phonons at Γ and the response to a field (r²SCAN+rVV10) run on AlZn₂AgTe₄ (I4̄2m) finished: total (electronic + ionic) dielectric constant passed to AMSET = 10.1, effective polar phonon energy = 26 meV